First-principles data

scalar-relativistic MP2 gives a two-atom system of uncharged As and Au in free space (lowest electronic state found, head-on collision, by centre-of-mass energy) (remark: not checked against measurements) a r<sub>min</sub> at 1 eV of 1.844 Å, a r<sub>min</sub> at 3 eV of 1.762 Å, a r<sub>min</sub> at 10 eV of 1.606 Å, a r<sub>min</sub> at 30 eV of 1.407 Å, a r<sub>min</sub> at 100 eV of 1.160 Å and a r<sub>min</sub> at 300 eV of 0.928 Å.
r2SCAN+rVV10//rev-vdW-DF2 predicts that the reaction CNH2* → NH2* + C* on Si-terminated TiSi(210) (axes b < c < a) (remark: the same calculation in rev-vdW-DF2 missed its lab check) has an activation energy (E<sub>a</sub>) relative to the adsorbed reactant state of 1.84 eV.
PBE0-D3(BJ)//ωB97X-D3(BJ) predicts that the gas-phase reaction HfI4 + Si(OCH3)(OSiH3)3 → Hf(CH3O)I3 + SiI(OSiH3)3 (second reactant: a molecular model of a methoxy group; surface modeled: silica) (remark: not checked against measurements; the saddle lies below the separated products; another of the model's groups binds in the highest saddle, which may lie too low) has an enthalpy of activation at 298 K (singlet pathway, from separated reactants) of -0.2 kJ mol⁻¹.
transition-state theory on ωB97M(2)//PBE0-D3(BJ) predicts that the gas-phase reaction HfCp(NMe2)3 + HF → HfF(NMe2)3 + CpH (remark: not checked against measurements; the barrier from the reactants' complex may be much higher) has a log10 of the pseudo-first-order rate coefficient (s⁻¹) at 200 °C under 100 Pa of the co-reactant of -2.6, a log10 of the pseudo-first-order rate coefficient (s⁻¹) at 300 °C under 100 Pa of the co-reactant of -1.8 and a log10 of the pseudo-first-order rate coefficient (s⁻¹) at 400 °C under 100 Pa of the co-reactant of -1.2.
PBE0-D3(BJ) gives the gas-phase reaction TeHEt → TeH2 + C2H4 a size of the imaginary frequency along the reaction coordinate at the transition state of 126 cm-1, a C-H distance of the breaking bond at the TS of 1.124 Å, a Te-C distance of the breaking bond at the TS of 3.832 Å and a forming Te-H bond length in the transition state of 2.505 Å.
B3LYP-D4/C-PCM predicts that water-induced Ge–Ge bond scission in the GeH<sub>2</sub>(OH)-GeH<sub>3</sub> cluster model of germanium in aqueous solution (3 further explicit waters, in pure water, direct path with no adduct) (remark: this method missed its lab check; ωB97M-V's barriers for Ge and SiGe are far above those from measured etch rates) has a Gibbs energy change at 25 °C on going from the structure at the foot of the ωB97M-V barrier to the one at its top of 152.8 kJ mol⁻¹.
HSE06 at r2SCAN's lattice gives Si-site B paired with O-site C in quartz (SiO<sub>2</sub>) in P3<sub>2</sub>21, no. 154 (charge +1, C1 symmetry, local vibrational mode: the 2nd highest of 4) (remark: its lab check passed, but had no case like this) a harmonic frequency ω of 1500 cm-1.
r2SCAN predicts that Ge on Y's site in cubic Y2O3 in Ia-3 (charge +1, on the Y site with 6 O at 2.25 to 2.33 Å) (remark: such values missed their lab check, which had only other elements) has an initial-state Y 3d core-level shift (CLS) in binding energy vs. pristine bulk, mean over 2 atoms 3.6 Å from the defect centre of 0.12 eV, a mean Y 3d BE shift vs. defect-free bulk in the initial-state approximation (2 atoms 3.7 Å from the defect centre, lower-valued of 2 groups at this distance) of 0.23 eV, an initial-state ΔE<sub>B</sub>(Y 3d) w.r.t. perfect crystal (avg. of 2 atoms at r = 3.7 Å from defect center, higher-valued of 2 site types at this r) of 0.37 eV, an initial-state Y 3d core-level shift (CLS) in binding energy vs. pristine bulk, mean over 4 atoms 3.8 Å from the defect centre of 0.40 eV and an initial-state Y 3d core-level shift (CLS) in binding energy vs. pristine bulk, mean over 2 atoms 4.0 Å from the defect centre of 0.59 eV.
HSE06 gives a Ga vacancy with added H near the interface of amorphous SiO2 on amorphous InGaZnO4 (2.6 Å into the amorphous InGaZnO4 from interface 1) (remark: one site in one model; the defect moves or rebonds away from this site; includes a wider rearrangement of the stack; an unsure charge correction; not checked against measurements) an E<sub>b</sub>(H) referenced to H interstitial 6.0 Å inside a-InGaZnO<sub>4</sub>, bound > 0, E<sub>F</sub> = E<sub>V</sub> of a-InGaZnO<sub>4</sub> of -0.06 eV.
LAK on r2SCAN geometries gives an O atom (bonded to 1 In, 1 Ga and 1 Zn at 1.82 to 2.04 Å) in low-density amorphous InGaZnO<sub>4</sub> (4.75 g/cm³) (defect-free, quenched sample 2) (remark: such values missed their lab check; a learned potential made the glass) an electric quadrupole coupling constant C_Q of the O-17 nucleus of 5.02 MHz.
PW6B95-D3(BJ)//ωB97X-D3(BJ) predicts that the reactant complex of the gas-phase reaction MoH2Cp2 + HOSiH2OSiH2OH → MoH(OSiH2OSiH2OH)Cp2 + H2 (singlet; second reactant: a molecular model of a pair of neighbouring silanols; surface modeled: silica) (remark: not checked against measurements) has a ΔH(298 K) relative to separated reactants of -59.1 kJ mol⁻¹.
RPBE//r2SCAN+rVV10 gives the reaction SnCl4(g) + H* → SnCl3* + HCl(g) (exchange with a surface group; the two bonds swap partners) at a surface Si atom on H-covered Si(110) (1.25 nm² cell) (remark: not checked against measurements) a ΔE‡ (from the adsorbed state) of 2.22 eV, a transition-state energy relative to the separated reactants of 2.41 eV, a reverse barrier from the adsorbed products of 1.99 eV and an overall energy barrier including desorption (largest rise from any state to a later one) of 2.41 eV.
transition-state theory on optB88-vdW//r2SCAN+rVV10 predicts that the reaction [C6H13S]* + Ru(tmm)(CO)3 → [C6H13S]Ru(tmm)(CO)2* + CO (Ru(tmm)(CO)3 = tricarbonyl(trimethylenemethane)ruthenium) at a full inhibitor layer of hexanethiol (bound by HexSH → C6H13S* + ½ H2; 6.1 per nm²) on bare (111) face of copper (1.48 nm² cell, gas at 10 Pa) (remark: not checked against measurements; a structure isn't fully relaxed; from a constrained structure, not a true saddle; its electronic state is in doubt; the final products' energy is unknown; with estimated vibrations) has a log10(net TOF / s⁻¹) at 150 °C, without competing reactions of -111.9, a log10(net TOF / s⁻¹) at 250 °C, without competing reactions of -90.7 and a log10(net TOF / s⁻¹) at 350 °C, without competing reactions of -76.2.
HISS gives an interstitial H2 molecule in amorphous Ga-Zn oxide (Ga:Zn = 5:1) (mean over sites beside voids) (remark: a learned potential made the glass; not checked against measurements) a lowest activation energy E<sub>a</sub> for single-step conversion of H<sub>2</sub> to an M–H/OH pair at net charge 0 of 0.96 eV and a minimum E<sub>a</sub> for one intersite jump of H<sub>2</sub> (q = 0) of 0.89 eV.
LDA predicts that polar orthorhombic (Pca21) ZrO2 with Ti on 6.25% of the cation sites (clamped to the polar phase's (001) plane at 0% biaxial strain, in its own lowest orientation, one quasi-random Zr30Ti2O64 cell) (remark: not checked against measurements) has a smallest pseudocubic lattice constant of 4.995 Å, a length of the middle pseudocubic axis of 5.014 Å and a longest pseudocubic axis of 5.201 Å.
dielectric-dependent range-separated hybrid r2SCAN predicts that Te interstitial inside the layer of free-standing monolayer 2H-WTe<sub>2</sub> (remark: a charge is only barely stable; such values missed their lab check) has an E(+2/+1) - E<sub>VBM</sub> of 0.08 eV, an E<sub>CBM</sub> - E(+2/+1) of 1.82 eV and a defect level ε(+2/+1) with respect to the vacuum level of -5.12 eV.
rev-vdW-DF2 with HSE06 band edges predicts that B at an interstitial site in cubic In<sub>3</sub>AlAs<sub>4</sub> in P-43m, no. 215 (an ordered alloy, with the pure elements as reservoirs) (remark: a lower state may be missing; not checked against measurements) has a defect formation energy at mid-gap of 3.22 eV and a thermodynamically stable charge state at E<sub>F</sub> = E<sub>VBM</sub> + E<sub>g</sub>/2 of 1 e.
r2SCAN predicts that an O atom (bonded to 1 In, 1 Ga and 1 Zn at 1.82 to 2.12 Å) in amorphous mixed oxide of indium, gallium and zinc in the atomic proportions 5:1:6 (defect-free, quenched sample 4) (remark: such values missed their lab check; a learned potential made the glass) has an electric quadrupole coupling constant C_Q of the O-17 nucleus of 4.89 MHz and a quadrupolar asymmetry of 0.23.
r2SCAN with semicore states gives an O atom (bonded to 4 Zn at 1.88 to 2.14 Å) in amorphous gallium-zinc oxide (1:5 Ga:Zn) (defect-free, quenched sample 1) (remark: such values missed their lab check; a learned potential made the glass) an electric quadrupole coupling constant C_Q of the O-17 nucleus of 2.43 MHz.
ωB97X-D3(BJ) gives gaseous C6H5F⁺ (doublet, cation of: fluorobenzene) a net atomic charge of fluorine in the Hirshfeld scheme of 0.05 e, a Hirshfeld charge on the C atom not bonded to H of 0.20 e, a lowest sum of Hirshfeld atomic charges over one CH group of 0.13 e, a highest net charge on an individual CH group from Hirshfeld population analysis of 0.22 e, a Hirshfeld ρ<sub>s</sub>(F) of 0.10 and a Hirshfeld atomic spin population of the C with no bonded H neighbors of 0.27.
optB88-vdW//rev-vdW-DF2 predicts that the surface reaction H<sub>2</sub>_ads → 2 H_ads at the Al/Ni-terminated (110) surface of NiAl (remark: the same calculation in rev-vdW-DF2 missed its lab check; DFT didn't follow the whole path) has an activation energy (E<sub>a</sub>) relative to the adsorbed reactant state of 0.33 eV and a transition-state energy referenced to the vapor-phase reactant of 0.28 eV.
optB88-vdW//rev-vdW-DF2 gives CHCHC(a) → CHC(a) + CH(a) at the Si-terminated Mo<sub>3</sub>Si(110) surface (remark: not checked against measurements) a reaction energy at infinite separation of the adsorbed species of 0.99 eV.
r2SCAN+rVV10//rev-vdW-DF2 predicts that the reaction cyclo[CH(SiH2)CHCHCHCH]* → cyclo[CH(SiH)CHCHCHCH]* + H* on Si-terminated CoSi2(111) (remark: not checked against measurements) has a reaction energy at infinite separation of the adsorbed species of -0.38 eV.
transition-state theory on optB88-vdW//r2SCAN+rVV10 gives the reaction AlEt3 → AlEt2* + Et* (AlEt3 = triethylaluminium) at a full inhibitor layer of (dimethylamino)trimethylsilane (bound by SiMe3(NMe2) → SiC5H14N* + ½ H2; 1.9 per nm²) on bare (0001) face of ruthenium (1.57 nm² cell, gas at 10 Pa) (remark: not checked against measurements; from a constrained structure, not a true saddle; the inhibitors move aside, over an unknown barrier; the top may be a constrained point on the way into the layer; with estimated vibrations) an activation energy for reaction out of the adsorbed state from the Arrhenius equation at 250 °C of 1.03 eV, a base-10 logarithm of the unimolecular rate constant from the adsorbed state in s⁻¹ at 250 °C of 4.6, a lg(k<sub>rev</sub>/s⁻¹), T = 250 °C of 2.7 and a log10 of the forward turnover frequency in s⁻¹ at 250 °C, neglecting the reverse reaction of -1.0.